[DFT-r2SCAN] Cr3MnRh4 (I4/mmm): energy of formation = -0.23 eV/atom
[DFT-r2SCAN] cubic elpasolite Cs2KYF6: shear modulus = 16.9 GPa, Young's modulus = 43.5 GPa, Poisson ratio = 0.29, density = 4.01 g/cm³, hydrostatic bulk modulus = 34.4 GPa, universal anisotropy index = 1.2